Computed values

TaGeSi (space group Fdd2)
functional: PBEsol
E$_{f}$: -0.39 eV per atom

tetragonal ordered Rb$_{0.5}$K$_{1.5}$VF$_{6}$ (space group P-4m2)
functional: PBE+U
E$_{f}$: -3.17 eV per atom

Pb2ZnS2Se (space group P3m1)
functional: PET-OMAD-S (machine-learned potential)
E$_{f}$: -0.50 eV per atom

antiperovskite Sc$_{3}$AlC (space group Pm-3m)
functional: AM05+SOC
remark: doubtful: it includes the strain energy of another functional's geometry
E$_{f}$: -0.59 eV per atom

monoclinic ordered MoS$_{0.5}$SeTe$_{0.5}$ (space group Cm)
functional: PET-OMAD-S+D3(BJ) (machine-learned potential)
E$_{f}$: -0.66 eV per atom

tetragonal Ni$_{3}$Fe (space group I4/mmm)
functional: PBEsol
E$_{f}$: -0.06 eV per atom

Mn2P (space group P-62m)
functional: PBEsol
remark: doubtful: it includes the strain energy of another functional's geometry
E$_{f}$: -0.58 eV per atom

hexagonal NbCrAlC (space group P6$_{3}$mc)
functional: LDA
remark: doubtful: it includes the strain energy of another functional's geometry
E$_{f}$: -0.34 eV per atom

trigonal BaCdAlSi$_{2}$ (space group P3m1)
functional: PW91
remark: doubtful: it includes the strain energy of another functional's geometry
E$_{f}$: -0.19 eV per atom

Eu2Mn5B4 (space group Fmmm)
functional: PBE+U
E$_{f}$: -0.10 eV per atom

In2PSb (space group R3m)
functional: r2SCAN
remark: doubtful: it includes the strain energy of another functional's geometry
E$_{f}$: -0.25 eV per atom

tetragonal CaPbNb$_{2}$O$_{6}$ (space group P4/mmm)
functional: SCAN
remark: doubtful: it includes the strain energy of another functional's geometry
E$_{f}$: -2.52 eV per atom

Hg2HfSe4 (space group I-4)
functional: LDA
E$_{f}$: -0.51 eV per atom

bixbyite Al$_{2}$O$_{3}$ (space group Ia-3)
functional: MACE-MPA-0 (machine-learned potential)
E$_{f}$: -3.15 eV per atom
experimental value: Al2O3 (α, R-3c): formation enthalpy = -1669.8 kJ/mol (298 K)

PbTi2SnO6 (space group P4/mmm)
functional: PBE
E$_{f}$: -2.25 eV per atom

rhombohedral ordered CdSe$_{0.5}$Te$_{0.5}$ (space group R-3m)
functional: revPBE
E$_{f}$: -0.35 eV per atom

orthorhombic KBiHf$_{2}$O$_{6}$ (space group Amm2)
functional: MACE-MPA-0 (machine-learned potential)
E$_{f}$: -2.85 eV per atom

tetragonal LiYHf$_{2}$O$_{6}$ (space group P4/mmm)
functional: r2SCAN
remark: doubtful: it includes the strain energy of another functional's geometry
E$_{f}$: -3.43 eV per atom

trigonal HfNbN$_{2}$ (space group P3m1)
functional: PBE
remark: doubtful: it includes the strain energy of another functional's geometry
E$_{f}$: -0.97 eV per atom

orthorhombic AlCu (space group Pmmn)
functional: TPSS
remark: doubtful: it includes the strain energy of another functional's geometry
E$_{f}$: -0.14 eV per atom
experimental value: AlCu (C2/m): formation enthalpy = -9.8 kcal/mol (298 K)

CaCoCO2 (space group P4/mmm)
functional: PBE
E$_{f}$: -0.64 eV per atom

trigonal Hg$_{2}$AsI (space group P3m1)
functional: PBE+D3(BJ)
remark: doubtful: it includes the strain energy of another functional's geometry
E$_{f}$: -0.13 eV per atom

tetragonal Pb$_{2}$PdHgO$_{4}$ (space group P4/mmm)
functional: r2SCAN
remark: doubtful: it includes the strain energy of another functional's geometry
E$_{f}$: -0.69 eV per atom

orthorhombic HfSiO$_{4}$ (space group Pmma)
functional: PBE
E$_{f}$: -3.04 eV per atom
experimental value: HfSiO4 (hafnon (zircon structure), I41/amd): formation enthalpy = -2050.6 kJ/mol (298 K, drop solution calorimetry)